{"compound": "single adatom of Cl on a one-layer-thick MoTe2 sheet", "method": "r2SCAN+rVV10", "nearest-neighbour distance to Te at the preferred adsorption site [Å]": 2.65, "h_ad at the global-minimum site (zero at the clean surface's outermost atom) [Å]": 2.38, "Bader charge at the lowest-energy site [e]": -0.51, "abs(m_s) of the adatom from Hirshfeld partitioning, lowest-energy adsorption site [μB]": 0.32}